First-principles data

Compound  Space group  Theory  ΔEf [eV atom⁻¹]
Cd3MnTe4  Pmn2_1, #31  HSE06  -0.63
Li4NiFe3O8  Cm, #8  r2SCAN+U  -1.78
NdRu2Si2  I4/mmm, #139  GGA-PBE  -0.86
ScHfZrCl7  C2, #5  r2SCAN+rVV10  -2.16
Cu2ZnI4  I-4, #82  r2SCAN+rVV10  -0.39
NaLi3Cl4  I-42m  HSEsol  -1.94
Rb2Zn3GeSb4  C222, #21  r2SCAN+rVV10  -0.26
MoBrF2  I4_1/amd, #141  r2SCAN+U  -2.13